Computed values

formula & symmetry & system & expt. & functional & remark & result \\
\hline
ordered In₀.₄Ga₀.₆As₀.₆Sb₀.₄ & Imm2 & (100) surface, 6.3-Å-thick slab & - & LDA & - & ionization energy 4.90 eV \\
WTa₂CN₂ & P1 & point defect Vac_W (q = 0), 36-atom supercell, elemental reference states & - & r²SCAN+D3(BJ)-ATM+SOC & doubtful: it includes the strain energy of another functional's geometry & formation energy 3.77 eV \\
GaFe₅ & C2/m & - & - & PBEsol & - & polycrystalline longitudinal sound velocity 6.041 km s⁻¹; polycrystalline transverse sound velocity 3.204 km s⁻¹; elastic-constant Debye temperature TD 474.5 K \\
SnFe₃Ta₂ & P6₃/mmc & point defect In_Sn, 1 out of 6 & - & r2SCAN & - & unit-cell parameter a 4.961 Å; cell length c 8.348 Å; average bond length at the dopant site (6 nearest neighbors) 2.577 Å; change in cell volume per atom -0.182 % \\
Al₃Y₂Si₂ & C2/m & - & - & HSE06 & doubtful: it includes the strain energy of another functional's geometry & heat of formation -0.61 eV per atom \\
V₂Hf₃Se₉Te & P3m1 & point defect Bi_V (next to 6 Se), 1 out of 6 & - & PBEsol+DMFT & - & highest long-lived on-site d-electron moment in the paramagnetic (PM) phase 1.312 μB; largest instantaneous d-shell magnetic moment 2.182 μB \\
CsHO & Pnma & (110) surface, 9.2-Å-thick slab & - & LDA & - & ionization energy 4.10 eV \\
rocksalt silver monochloride & - & (001) surface, 16.3-Å-thick slab & AgCl (Fm-3m): electron affinity 3 eV & TPSS & - & electron affinity χ 4.31 eV \\
NbCrCN & P4/mmm & point defect O_N, 1 out of 8 & - & HSE06 & doubtful: it includes the strain energy of another functional's geometry & ΔE_sub -1.93 eV \\
InY₅Te₄ & - & slab cut parallel to the (001) plane, approximately 9 Å thick, indexed in the ordered unit cell, with Tl on the outermost In sites & - & PBEsol & - & mean NN distance 2.967 Å; thickness between the outermost atoms 6.439 Å; nearest-neighbour distance from a substitution site to the rest of the slab 2.995 Å \\
MnP-type nickel monosilicide & - & (001) surface, 5.5-Å-thick slab & NiSi (Pnma): work function 4.84 eV & HSE06 & - & electron work function 4.30 eV \\
In₆Co₄Ca & I-42m & (001) surface, 14.3-Å-thick slab & - & PBEsol & - & surface formation energy 1.42 J/m2 \\
rocksalt niobium(IV) carbide & Fm-3m & point defect Al_Nb, 1 out of 27 & - & r2SCAN & - & density of states N(E) averaged over approximately EF ± 0.4 eV 0.344 states/eV per atom \\
magnesium boronitride & P6₃/m & (0001) surface, 11.2-Å-thick slab & - & sX-LDA & - & electron affinity χ 2.96 eV \\
2H-stannic sulfide & - & point defect Ta_Sn, 1 out of 9 & undoped SnS2 (hexagonal, P-3m1): band gap 2.22 eV (300 K) & HSE06+D3(BJ) & doubtful & computed largest gap near EF 1.151 eV; M_tot per cell 1 μB \\
MoTaTe₄ & - & point defect Sb_Te (site 2 of 4) in a sheet, 1 out of 24 & - & PBEsol & - & density of states N(E) averaged over approximately EF ± 0.4 eV 0.378 states/eV per atom \\